Q: What does HSE12s give for monoclinic Na3FeF6?
A: The calculated widest band gap in the vicinity of the Fermi level is 6.822 eV, the calculated energy of the lowest unoccupied state relative to the highest occupied state is 6.822 eV and the largest single-site spin moment (m_max) is 4.346 Bohr magnetons.